First-principles data

- Heusler Fe<sub>2</sub>TiSn(111) surface in Fm-3m, #225, half a plane of Sn termination above Fe: r²SCAN tensile surface stress τ averaged over in-plane directions 1.0 N/m
- orthorhombic CeNiGe<sub>2</sub>(010) surface in Cmcm, #63, Ge termination above Ce: r²SCAN tensile surface stress τ averaged over in-plane directions 1.2 N/m
- orthorhombic GdAl(100) surface in Cmcm, #63, Gd termination above 2 Al: r²SCAN tensile surface stress τ averaged over in-plane directions 1.8 N/m
- hexagonal LiHg<sub>3</sub>(10-10) surface in P6<sub>3</sub>/mmc, #194, LiHg termination above 2 Hg: r²SCAN tensile surface stress τ averaged over in-plane directions 0.3 N/m
- orthorhombic Tm<sub>3</sub>Os(001) surface in Pnma, #62, 2 Tm termination above Tm: r²SCAN tensile surface stress τ averaged over in-plane directions 1.1 N/m
- Hg3ZnS4 in P-43m, (100) surface, ending in half a plane of Hg over 2 S: r²SCAN+rVV10 tensile surface stress τ averaged over in-plane directions 0.2 N/m
- Rh2CuGa in Fm-3m, (111) surface, ending in half a plane of Ga over Rh: r²SCAN tensile surface stress τ averaged over in-plane directions 1.4 N/m
- triclinic PdNF(101) surface in P-1, #2, F termination above Pd: r²SCAN+rVV10 tensile surface stress τ averaged over in-plane directions -0.8 N/m
- Ruddlesden–Popper La<sub>4</sub>Co<sub>3</sub>O<sub>10</sub>(010) surface in P2<sub>1</sub>/c, #14, half a plane of O termination above O, pattern: 1 of 2 that end so: r²SCAN tensile surface stress τ averaged over in-plane directions 1.8 N/m
- tetragonal Cr<sub>5</sub>Ge<sub>3</sub>(100) surface in I4/mcm, #140, Cr termination above Ge: r²SCAN tensile surface stress τ averaged over in-plane directions 2.3 N/m
- monoclinic Ni<sub>3</sub>PdSi<sub>4</sub>(012) surface in P2<sub>1</sub>/m, #11, 4 Si termination above Ni<sub>3</sub>Pd: r²SCAN tensile surface stress τ averaged over in-plane directions -0.4 N/m
- C15 HfFe<sub>2</sub>(110) surface, half a plane of Fe termination above HfFe: r²SCAN tensile surface stress τ averaged over in-plane directions 1.5 N/m
- Y5Ge2O12 in C2/m, (11-2) surface, ending in O over GeO4, O and 5 Y: r²SCAN tensile surface stress τ averaged over in-plane directions 1.8 N/m
- tetragonal Ta<sub>4</sub>WMn(001) surface in P4/mmm, #123, half a plane of Mn termination above Ta: r²SCAN tensile surface stress τ averaged over in-plane directions 0.5 N/m
- tetragonal Ta<sub>5</sub>Ge<sub>3</sub>(101) surface in I4/mcm, #140, half a plane of Ta termination above Ge, Ta, Ge, Ta, Ge and 3 Ta: r²SCAN tensile surface stress τ averaged over in-plane directions 2.7 N/m
- tetragonal CoPd<sub>3</sub>Cu<sub>2</sub>(100) surface in P4/mmm, #123, half a plane of CoCu<sub>2</sub> termination above 3 Pd: r²SCAN tensile surface stress τ averaged over in-plane directions 1.7 N/m
- orthorhombic Ce<sub>2</sub>CrN<sub>3</sub>(101) surface in Immm, #71, Ce termination above N: r²SCAN tensile surface stress τ averaged over in-plane directions -0.4 N/m
- orthorhombic Cs<sub>2</sub>Au<sub>2</sub>SnS<sub>4</sub>(011) surface in Fddd, #70, Cs termination above S: r²SCAN+rVV10 tensile surface stress τ averaged over in-plane directions 0.2 N/m
- Ba5B4O10F2 in C2/c, (100) surface, ending in half a plane of Ba over O: r²SCAN tensile surface stress τ averaged over in-plane directions 0.0 N/m
- monoclinic fergusonite-type HoNbO<sub>4</sub>(010) surface, 2 O termination above Ho: r²SCAN (remark: 4f levels left out) tensile surface stress τ averaged over in-plane directions 1.2 N/m
- Zr3In in Pm-3m, (110) surface, ending in half a plane of ZrIn over 2 Zr: r²SCAN tensile surface stress τ averaged over in-plane directions 1.8 N/m
- BaIrGe3 in I4mm, (100) surface, ending in BaIrGe3 over BaIrGe3: r²SCAN tensile surface stress τ averaged over in-plane directions 1.4 N/m
- tetragonal LaScSb(001) surface in I4/mmm, #139, La termination above Sb: r²SCAN+rVV10 tensile surface stress τ averaged over in-plane directions 0.0 N/m
- orthorhombic In<sub>3</sub>AsSe<sub>2</sub>S(010) surface in Pmn2<sub>1</sub>, #31, InAs termination above InS: r²SCAN+rVV10 tensile surface stress τ averaged over in-plane directions 0.1 N/m
- triclinic As<sub>2</sub>Te<sub>3</sub>O<sub>11</sub>(010) surface in P-1, #2, O (out of AsTeO) termination above O, O, AsTe (out of AsTeO) and O: r²SCAN+rVV10 tensile surface stress τ averaged over in-plane directions 0.6 N/m
- orthorhombic PuPt(110) surface in Cmcm, #63, Pt termination above Pu: r²SCAN tensile surface stress τ averaged over in-plane directions 0.8 N/m
- BaY2S4 in Pnma, (100) surface, ending in Ba over S: r²SCAN+rVV10 tensile surface stress τ averaged over in-plane directions -0.1 N/m
- half-Heusler MnPtSn(110) surface in F-43m, #216, MnPtSn termination above MnPtSn: r²SCAN tensile surface stress τ averaged over in-plane directions 0.3 N/m
- cubic CeN(110) surface in Fm-3m, #225, half a plane of CeN termination above CeN: r²SCAN tensile surface stress τ averaged over in-plane directions 0.5 N/m
- orthorhombic LaIrIn<sub>4</sub>(112) surface in Cmcm, #63, In termination above Ir: r²SCAN tensile surface stress τ averaged over in-plane directions 1.3 N/m
- hexagonal ErZnTl(20-23) surface in P6<sub>3</sub>/mmc, #194, half a plane of Er termination above Zn: r²SCAN tensile surface stress τ averaged over in-plane directions 0.8 N/m
- rhombohedral ZrNb<sub>3</sub>C<sub>4</sub>(01-12) surface in R-3m, #166, half a plane of ZrNb termination above 2 C: r²SCAN tensile surface stress τ averaged over in-plane directions 0.5 N/m